Calculated properties

Crystal	Symmetry	Method	Remark	Magnetic moment per atom [Bohr magnetons per atom]
Na2CoCrO4	Imma	r²SCAN	-	0.0
BiTeI	Pnma	r²SCAN+rVV10	-	0.0
Ba2Ce2U3O11	R-3m	r²SCAN+U	the magnetic order is undecided	0.4
tetragonal La2CoO4	I4/mmm	r²SCAN+U	-	0.0
CuCoGa4S8	C2	r²SCAN	-	0.1
Li5PrO4	C2/m	r²SCAN	4f moments left out	0.0
Bi2Si2O7	P-3	GGA-PBE	-	0.0
Cu2Hf3F15	P2/m	r²SCAN	-	0.1
Na2Bi2Fe3F17	P-1	r²SCAN+rVV10	-	0.0
α-BiB3O6	C2	r²SCAN	-	0.0
V2O2N	C2/m	r²SCAN	-	0.6
LiCu2O2	C2/m	r²SCAN	-	0.0
Cs4Na2Ir2O9	Fmmm	r²SCAN	-	0.1
K3LuCl6	R-3c	GGA-PBE	-	0.0
double perovskite Ca2MnReO6	P21/c	r²SCAN	-	0.0
SmPdAs	P-62m	GGA-PBE	4f moments left out	0.0
HoRuB2	Pnma	GGA-PBE	4f moments left out	0.0
SnTaS2	P63/mmc	HSEsol	-	0.0
DyMg3	Pm-3m	GGA-PBE	4f moments left out	0.0
CaTh2S4	I-42d	r²SCAN	the magnetic order is undecided	0.0
SrAg3(PO4)2	C2/m	r²SCAN	-	0.0
bcc Li	-	r²SCAN	-	0.0
BaGa2Te4	I-4	r²SCAN+rVV10	-	0.0
LiTlCl4	C2/m	r²SCAN+rVV10	-	0.0